Computed values

crystal & space group & system & method & remark & result \\
\hline
Co4 Cu1 Ni1 & P3m1 & (112̄0) surface, 7.4 Å film & PBEsol & - & surface energy σ 2.76 J m⁻² \\
NbMo5PtAg & Pmm2 & neutral Mo-on-Ag antisite, 32-atom cell, from the pure elements & r²SCAN+rVV10+SOC & doubtful: it includes the strain energy of another functional's geometry & formation enthalpy -1.48 eV \\